Calculated properties

Calculations on H2S adsorbed on bare Pt(111) (coverage 0.94 per nm², intact) with r2SCAN+rVV10 yield a shortest bond from adsorbate S to surface Pt of 2.28 Å and a largest change in S-H bond length on adsorption of 0.015 Å.